Computed values

BeTe (F4̄3m, No. 216), tensile loading in the [100] direction, uniaxial stress state
functional: DFT (r2SCAN)
remark: past the first instability in r2SCAN
lowest phonon frequency at 30% tensile strain (small-supercell wavevectors, translational modes excluded, negative if imaginary): -1.67 THz
lowest phonon frequency at 32.5% tensile strain (small-supercell wavevectors, translational modes excluded, negative if imaginary): -2.69 THz
lowest phonon frequency at 35% tensile strain (small-supercell wavevectors, translational modes excluded, negative if imaginary): -3.99 THz
lowest phonon frequency at 40% tensile strain (small-supercell wavevectors, translational modes excluded, negative if imaginary): -6.66 THz

*AlH(CH₃)₂Cl → *AlH(CH₃)Cl + *CH₃ on the Al-terminated (100) facet of NiAl
functional: RPBE//rev-vdW-DF2
remark: a bond is so stretched that an adsorbate may be little more than its pieces; the path may not begin at the reactant's pose; no saddle, as the path falls straight to the products; the top lies below the separated reactants or products
maximum energy along the proposed reaction path, relative to the adsorbed reactant: -0.04 eV